When tetragonal MgGeN2 (space group No. 122) (-3.6% biaxial strain in the (110) plane, other dimensions held) is calculated with PBEsol, the energy relative to the unstrained cell is 36.57 meV/atom and the mean in-plane stress, positive in tension is -14.60 GPa.

We ran rev-vdW-DF2 on rhombohedral CsAg2RhF6 (space group No. 148) (+1.6% uniaxial strain along [11-20]) and found that its energy relative to the unstrained cell is 0.865 meV/atom and its uniaxial stress, positive in tension is 0.449 GPa.

We ran PBEsol on monoclinic Cu2CdSiS2Te2 (space group No. 5) (+1% uniaxial strain along [001]) and found that its energy relative to the unstrained cell is 0.342 meV/atom and its uniaxial stress, positive in tension is 0.489 GPa.

We ran r2SCAN on monoclinic Ge4Sn2S4TeSe (space group No. 8) (-1.5% biaxial strain in the (001) plane) (remark: doubtful: it relaxed to a cell whose proportions differ from the given one's by over 8%) and found that its energy relative to the unstrained cell is 2.206 meV/atom and its mean in-plane stress, positive in tension is -1.033 GPa.

When trigonal Fe2Co (space group No. 164) (+1.5% biaxial strain in the (0001) plane) is calculated with EAM (force field), the energy relative to the unstrained cell is 6.134 meV/atom and the mean in-plane stress, positive in tension is 5.559 GPa.

We ran r2SCAN on monoclinic CsI2 (space group No. 12) (+2% biaxial strain in the (100) plane) and found that its energy relative to the unstrained cell is 1.518 meV/atom and its mean in-plane stress, positive in tension is 0.211 GPa.

We ran PET-OMAD-S (machine-learned potential) on monoclinic Mg2SnPbS2Se2 (space group No. 8) (-1% uniaxial strain along [001]) and found that its energy relative to the unstrained cell is 0.425 meV/atom and its uniaxial stress, positive in tension is -0.563 GPa.

We ran PET-OMat-S (machine-learned potential) on rhombohedral CsErS2 (space group No. 166) (-2.4% biaxial strain in the (0001) plane) and found that its energy relative to the unstrained cell is 9.769 meV/atom and its mean in-plane stress, positive in tension is -2.361 GPa.

When trigonal HfW2O8 (space group No. 164) (+0.8% biaxial strain in the (0001) plane) is calculated with rVV10 (remark: doubtful: it relaxed to a cell whose proportions differ from the given one's by over 8%), the energy relative to the unstrained cell is 0.554 meV/atom and the mean in-plane stress, positive in tension is 0.670 GPa.

We ran GFN1-xTB (tight binding) on CuPt-ordered InAlP2 (-2% biaxial strain in the (0001) plane) and found that its energy relative to the unstrained cell is 8.237 meV/atom and its mean in-plane stress, positive in tension is -2.841 GPa.

We ran r2SCAN on chalcopyrite CuGaSe2 (space group I-42d) (+0.8% uniaxial strain along [100]) and found that its energy relative to the unstrained cell is 0.240 meV/atom and its uniaxial stress, positive in tension is 0.446 GPa.

We ran MEAM (force field) on L12 CrNi3 (+2% uniaxial strain along [001]) and found that its energy relative to the unstrained cell is 1.736 meV/atom and its uniaxial stress, positive in tension is 2.557 GPa.